an extra Sc atom in organosilicate glass (SiCOH) with two methyl groups to three Si, mean over cells' lowest sites
functional: PBEsol on r2SCAN geometries
remark: not checked against measurements; the glass is a bond-switching model
trap level E_t − E_v (+/2+): 1.38 eV
trap level E_t − E_v (0/+): 4.35 eV

monoclinic zirconia, interstitial nitrogen atom (N_i), net spin 1 μB at charge +4 and 0 μB at charge +3, in a metastable form at charge +3
functional: HISS
remark: one charge is never the lowest (negative U)
ΔQ (+4/+3): 2.18 amu^½ Å
largest atomic displacement between the +4 and +3 charge states: 0.26 Å

bixbyite indium oxide, magnesium–zinc complex (Mg_In–Zn_In), charge -1, spin 1/2, on the In site with 6 O at a mean 2.18 Å and the In site with 6 O at a mean 2.19 Å, about C1 symmetry, nucleus: Zn with 5 O at 2.01 to 2.24 Å, part of the defect, 2.67 Å from the atom with the most spin
functional: HSE06
remark: this charge is never the stable one; the isotropic part lacks core polarization
⁶⁷Zn Fermi contact parameter a: -16.9 MHz
⁶⁷Zn dipolar hyperfine coupling T (A∥ = a_iso + 2T): 1.08 MHz

HfO2 (space group Pca21), Sc on Hf's site next to interstitial H, charge -1, spin 1/2, about C1 symmetry, nucleus: Hf with 7 O at 2.04 to 2.26 Å, 2.6 Å from the atom with the most spin
functional: PBEsol on HSE06 geometries
remark: hardly checked against measurements for such a metal; this charge is never the stable one; the electron may be partly the host's own; the orbital term is left out, and may be large; the isotropic part lacks core polarization
A_iso(¹⁷⁷Hf): 15.0 MHz
¹⁷⁷Hf dipolar HFC A_dip (A∥ = A_iso + 2A_dip): 8.97 MHz

bare β-Ga2O3(010), band of the antisymmetric Mo-O stretch of O bonded to Ga and Mo (mixed with the Ga-O stretch of O bonded to Ga and Mo; one mode per cell) at the reacting site after the step MoO2Cl2 → MoO2Cl* + Cl*, 1.4 nm² cell
functional: rev-vdW-DF2
remark: not checked against measurements; other bonds also changed, which the equation doesn't show; the product may have lower forms
infrared intensity I_⊥ (per cell, field perpendicular to the surface plane): 13 km/mol

ordered Hf0.5Zr0.5O2 (space group No. 7), iron substituting for hafnium (Fe_Hf), polar orthorhombic phase, Hf and Zr in alternate (001) planes, charge +1, spin 5/2, about C1 symmetry, nucleus: Zr with 7 O at 2.03 to 2.25 Å, 3.31 Å from the atom with the most spin
functional: DD-PBE0 on HSE06 geometries
remark: hardly checked against measurements for such a metal; a lower, rearranged state exists; the isotropic part is numerically unsure by about 3 MHz; the isotropic part lacks core polarization
isotropic ⁹¹Zr HFCC: -2.16 MHz

CH3OH* → CH3* + OH* step on acac-precovered Ir(211) (1.6 acac nm⁻²), 1.82 nm² cell, acac: acetylacetonate
functional: harmonic transition-state theory on optB88-vdW//rev-vdW-DF2
remark: the same calculation in rev-vdW-DF2 missed its lab check on clean surfaces' barriers; the layer has a lower arrangement that the search missed; the barrier may be too high, as the path starts above the reactants' lowest state; the search may have missed a lower arrangement of the layer
log10 of the forward rate coefficient in s⁻¹ at 200 °C: -4.9
log10 of the forward rate coefficient in s⁻¹ at 300 °C: -1.8
log10 of the forward rate coefficient in s⁻¹ at 400 °C: 0.5
log10 k_b (s⁻¹ per site, unit coverages) at 300 °C: -10.3
log10 of the reactive sticking probability at 300 °C, assuming no blocking by the layer: -9.4

amorphous Si2N2O terminated with 1.7 NH2, 3.4 OH and 3.4 NH per nm², surface N atom (bonded to 3 H and Si; donating an H bond to F, donating an H bond to N; 0.5 Å below the adsorbate-free surface's top heavy atom) beside intact adsorbed WF6, coverage 0.85 per nm²
functional: HSE06 ΔSCF on r2SCAN+rVV10 geometries
remark: its lab check passed, but had no case like this; one small patch, and a learned potential made the glass; the surface is metastable, as it has a lower form; a bond of the surface opens
N 1s core ionization energy (relative to the vacuum level of the surface with no adsorbate, calibrated using one experimental peak): 406.16 eV
N 1s CLS relative to the substrate component: 3.90 eV

one Ne atom on free-standing pristine monolayer InSe
functional: RPBE-D3(0) on r2SCAN+rVV10 geometries
remark: r2SCAN+rVV10 missed its lab check on the few such cases measured
adsorption energy E_ads in the physisorbed state (negative when bound): -0.025 eV
potential energy at the intrapore minimum (free-gas limit taken as zero): 1.05 eV

amorphous indium gallium zinc oxide with an atomic ratio of In:Ga:Zn = 2:1:3, O atom (of those within 4 Å) whose 1s level changes most at an O vacancy holding one H (charge -1; with two electrons trapped on metals)
functional: r2SCAN
remark: such values missed their lab check; a learned potential made the glass; most sites may ionize in a larger cell; some sites aren't minima in HSE06; some sites include a lasting rearrangement of the glass; most sites are probably less stable than at charge +1
average absolute ¹⁷O quadrupole coupling constant C_Q for 25 sites: 3.39 MHz
lower end of the range of ¹⁷O C_Q magnitudes across 25 sites: 1.45 MHz
¹⁷O C_Q magnitude (max of 25 sites): 5.86 MHz
1σ width of the distribution of oxygen-17 quadrupolar coupling (C_Q) magnitudes over 25 sites: 1.26 MHz
size of the quadrupole coupling C_Q of ¹⁷O, mean over the 3 sites where it's bonded to 1 In, 1 Ga and 2 Zn: 2.48 MHz
5-site mean of the magnitude of C_Q = eQV_zz/h for O-17 bound to 1 In and 2 Zn: 4.40 MHz

alpha-Al2O3 (space group R-3c), Ag on Al's site, net spin 1 μB at charge +1 and 2 μB at charge 0
functional: HISS
ΔQ (+1/0): 1.37 amu^½ Å
largest atomic displacement between the +1 and 0 charge states: 0.11 Å

wurtzite aluminum nitride, interstitial oxygen atom (O_i), net spin 1 μB at charge -1 and 0 μB at charge -2, in a metastable form at charge -2
functional: HSE06
remark: one charge is never the lowest (negative U); such values missed their lab check
Franck–Condon energy E_FC in final charge state -1, from the ground-state geometry of initial charge state -2: 1.53 eV
Franck–Condon energy E_FC in final charge state -2, from the ground-state geometry of initial charge state -1: 1.80 eV

AlAs (space group F-43m), in shear on (001) along [100], other stresses relaxed
functional: r2SCAN
d_min(Al–As) at peak stress (neighbor pairs of the unstrained lattice): 2.41 Å
longest Al-As distance at maximum stress among pairs that are neighbours in the undeformed lattice: 2.60 Å

titanium aluminide (space group No. 123), L10 structure, in uniaxial strain normal to (110), lateral lattice held
functional: r2SCAN
remark: past the first instability in r2SCAN
volume strain ε_V in tension at ε = 12%: 12.0 %
volume strain ε_V in tension at ε = 15%: 15.0 %
volume strain ε_V in tension at ε = 18%: 18.0 %
volume strain ε_V in tension at ε = 21%: 21.0 %
volume strain ε_V in tension at ε = 24%: 24.0 %
volume strain ε_V in tension at ε = 27%: 27.0 %

reaction Rh(acac)(cod)* + H* → Rh(cod)* + Hacac* on Rh(211), Hacac: acetylacetone (enol), acac: acetylacetonate, cod: 1,5-cyclooctadiene
functional: harmonic transition-state theory on rev-vdW-DF2
remark: this method missed its lab check on barriers; a lower path, on which other bonds change too, may exist; the barrier may be far too high, as the path may not begin at the reactant's lowest pose; only an estimate, as no saddle converged
log10 of the site-normalized forward rate constant in s⁻¹ at unit coverages, 200 °C: 5.3
log10 of the site-normalized forward rate constant in s⁻¹ at unit coverages, 300 °C: 6.8
log10 of the site-normalized forward rate constant in s⁻¹ at unit coverages, 400 °C: 7.9
log10 k_b (s⁻¹ per site, unit coverages) at 300 °C: 3.0

trimolybdenum silicide (space group No. 223), one S atom captured by the Si monovacancy, S next to 12 Mo
functional: r2SCAN
smallest ħω of the three localized S modes in a rigid host lattice: 22 meV
S vibrational energy ħω (middle of three modes, frozen host lattice): 22 meV
ħω_max of the three S modes (fixed host): 22 meV

unfunctionalized RuAl(110), ordered monolayer of the phosphonic acid C12H27O3P (R-PO(OH)2 → RPO3H* + ½ H2, R = dodecyl), 3.19 molecules per nm², 2 per cell
functional: rev-vdW-DF2
remark: r2SCAN+rVV10's magnetism here may be an artefact
number of gauche defects in the chains: 0 per cell
mean number of surface anchoring bonds: 2 per molecule
mean molecule–substrate oxygen–aluminum bond distance: 1.89 Å
mean molecule–substrate oxygen–ruthenium bond distance: 2.23 Å

non-crystalline In-Zn oxide of metal composition In:Zn = 2:1, H atom (of a hydroxyl; nearest O at 0.995 and 1.73 Å; its O has Zn at 2.06 Å (which has 4 O), In at 2.19 Å (6 O)) at interstitial H (charge -1; as a hydroxyl; nearest metals Zn at 2.4 Å, In at 2.8 Å, In at 2.9 Å, In at 3.0 Å and In at 3.1 Å)
functional: HSE06 on r2SCAN geometries
remark: such values missed their lab check, which had only other elements; a learned potential made the glass; metals trap two of the electrons, and in HSE06 such forms are almost never as stable as charge +1
²H C_Q: 0.208 MHz
quadrupolar asymmetry: 0.03

clean Ge(001)-(2×1), reaction H2S(g) → SH* + H* (dissociative adsorption) at the two atoms of one dimer (bare Ge and bare Ge), 2.56 nm² cell
functional: transition-state theory on RPBE//r2SCAN+rVV10
remark: r2SCAN+rVV10 missed its lab check on barriers
common logarithm of the barrier-crossing frequency per free site, in s⁻¹, from the gas at 1 Torr and 300 °C: 0.9
common logarithm of the barrier-crossing frequency per free site, in s⁻¹, from the gas at 1 Torr and 400 °C: 1.1
common logarithm of the barrier-crossing frequency per free site, in s⁻¹, from the gas at 1 Torr and 500 °C: 1.2
log10 k (s⁻¹) for barrier crossing from the adsorbed state, 300 °C: 9.5
log10 k (s⁻¹) for barrier crossing from the adsorbed state, 400 °C: 9.9

isolated F atom adsorbed on the bare (10-10) facet of wurtzite ZnO
functional: rev-vdW-DF2
remark: not checked against measurements
adsorption energy relative to the free atom (negative = bound): -3.060 eV

AlY (space group No. 63), disorder due to antisite defects, long-range order parameter 0.75, where 1 is ordered and 0 random
functional: PBEsol
remark: even the perfect host changes shape in PBEsol, so it may not keep this structure; the lattice partly rebuilt itself on relaxing; a cell changed shape, which a film might not allow
ρ: 4.05 g/cm³
volume change relative to the perfect crystal with the same number of lattice sites (uncertainty at least 0.5 percentage points): -3.7 %

HCHO* → CH2* + O* on Ru(0001) with 1.3 2,4-dimethylpentadienyl ligands per nm² preadsorbed, 1.59 nm² cell, dmpd: 2,4-dimethylpentadienyl
functional: optB88-vdW//rev-vdW-DF2
remark: the same calculation in rev-vdW-DF2 missed its lab check on clean surfaces' barriers; the clean surface's cell may differ in width
ΔΔE_TS (covered − clean, each vs. gas phase): 0.14 eV

β-Si3N4(0001) with NH2 at 6.0 × 10¹⁴ cm⁻² and NH at 6.0 × 10¹⁴ cm⁻², reaction N-H* + Pt(MeCp)Me3 → N-Pt(MeCp)Me2* + CH4 (first ligand exchange), 1.50 nm² cell
functional: HSE06-D3(BJ)//r2SCAN+rVV10 with a ωB97M-V cluster correction
remark: r2SCAN+rVV10 missed its lab check on barriers
E_act (adsorbed reactants → TS): 2.42 eV
transition-state energy relative to the separated reactants: 1.73 eV
activation barrier for the reverse reaction, starting from the adsorbed products: 1.32 eV
effective barrier with desorption included (largest climb from any state to a later one along the reaction path): 2.42 eV

(111) surface of TiN with a full NH overlayer where the next nitrogen layer would lie, Si atom (in C4H13N2Si; bonded to H and 2 N, and to N of the surface) of the adsorbed product of the step N-H* + SiH(NMe2)3 → N-SiH(NMe2)2* + HNMe2, coverage 1.08 per nm²
functional: r2SCAN on r2SCAN+rVV10 geometries
remark: an idealized termination; the product may have lower forms; the hole is probably overscreened in this small cell
Si Bader charge (core-hole state, incl. hole charge): 2.68 e
adsorbate Bader electron gain in the core-hole state (overstates charge transfer): 0.61